compound & system & theory & remark & result \\
\hline
reaction Ir(CH2CHCH2)(CH2CCH2)* → Ir(CH2CHCH2)* + CH2CCH2* on Si-terminated IrSi(011) (axes b < a < c) precovered with 15.3 Si per nm² & surface cell area 1.57 nm² & rev-vdW-DF2 & this method missed its lab check on clean surfaces' barriers; the saddle has no imaginary mode on a rigid slab; the surface itself rearranges; the layer is metastable; the saddle is mainly another motion than the bond's breaking; it binds differently on the clean surface & ETS(covered) − ETS(clean), both relative to the gas phase -0.41 eV \\
Ti(0001)/w-ZnO(0001)/Ti(0001) junction in short circuit & 8 cation layers, hcp Ti electrodes strained to the film's in-plane lattice, single domain & r2SCAN+rVV10 & not checked against measurements; an electrode reconstructed; an interface reacted; carriers spilled into the film in r2SCAN+rVV10, so barriers and fields reflect a pinned band edge, not the interface & out-of-plane internal field E_int in the film (positive if parallel to the polarization) 3.9 MV/cm \\
transition state of the gas-phase protolysis Ir(MeCp)(cod) + N2H4 → Ir(NH2NH)(cod) + MeCpH & singlet path; MeCpH: 1-methylcyclopentadiene, cod: 1,5-cyclooctadiene & ωB97X-D3(BJ) & - & length of the developing hydrogen–carbon bond 1.22 Å; Mayer bond order (MBO) of the H–C bond being formed 0.67 \\
cleavage of the Si–N bond of the silicon nitride cluster model Si(NH2)3-NH2 by HF in aqueous solution & no added explicit waters, c(etchant) = 1 mol dm⁻³, alternative associative mechanism, the lowest path found being another & PBE0-D3(BJ)/SMD//B3LYP-D4 & this method missed its lab check; ωB97M-V's Si-N barriers are far below those from measured etch rates & overall free-energy barrier ΔG‡ (25 °C, largest climb from the reactants or any earlier minimum) 43.6 kJ/mol \\